First-principles data

hybrid DFT (HSE06) gives substitutional nitrogen (N_O) near the interface in an amorphous Al2O3-on-InGa3Zn2O8 stack, both layers amorphous (1.1 Å from interface 1 in a-InGa3Zn2O8, coordinated by 2 Ga and 1 In) (remark: one site in one model; includes a wider rearrangement of the stack; not converged with the cell's size; an unsure charge correction; its depth differs with its charge; this method missed its lab check) an ε(+5/+4) − E_VBM, a-InGa3Zn2O8 of 1.34 eV, a trap depth below the conduction band of amorphous InGa3Zn2O8, +5/+4 transition of 1.52 eV, an ε(+5/+4) − E_VBM, a-Al2O3 of 1.09 eV, a trap depth below the conduction band of amorphous Al2O3, +5/+4 transition of 4.35 eV, an ε(+4/+3) − E_VBM, a-InGa3Zn2O8 of 1.77 eV and a trap depth below the conduction band of amorphous InGa3Zn2O8, +4/+3 transition of 1.09 eV.
HISS predicts that substitutional indium (In_Hf) near the interface in an amorphous HfO2-on-InGa3Zn2O8 stack, both layers amorphous (within a-HfO2, 1.8 Å beyond interface 1, first shell of 6 O) (remark: one site in one model; a metastable level in HSE06; involves a charge at which the stack's own anions bond to each other; the same calculation in HSE06 missed its lab check) has an ε(+1/0) − E_VBM, a-InGa3Zn2O8 of 2.59 eV.